According to DFT-LDA, cubic B1 Ni2 Ti1 (Fm-3m, no. 225) has a formation energy of -0.22 eV per atom.